| crystal | space group | case | functional | Seebeck coefficient at 300 K and a carrier concentration of 1e+18 cm⁻³ [μV/K] | Seebeck coefficient at 300 K and a carrier concentration of 1e+19 cm⁻³ [μV/K] | Seebeck coefficient at 300 K and a carrier concentration of 1e+20 cm⁻³ [μV/K] | Seebeck coefficient at 300 K and a carrier concentration of 1e+21 cm⁻³ [μV/K] |
|---|---|---|---|---|---|---|---|
| Bi2Co2NbSc | Pmn21, orthorhombic | mobile electrons | HSE06+SOC | -612 | -416 | -228 | -75 |
| Tl2TeBr6 | P4/mnc, tetragonal | mobile electrons | HSE06+SOC | -486 | -292 | -126 | -47 |